r²SCAN predicts that a (10$\bar{1}$0)-oriented surface of Ba$_3$CaIr$_2$O$_9$ (P$\bar{3}$m1, trigonal) (top layer half a layer of O, then BaCaO) has a vacuum work function of 4.02 eV.
r²SCAN gives a (11$\bar{2}$0)-oriented surface of Y$_6$Ni$_{20}$P$_{13}$ (P$\bar{6}$, hexagonal) (top layer Ni, then P, 2 Ni, YP (out of YP$_2$), Ni, P (out of YP) and Ni) a vacuum work function of 3.96 eV.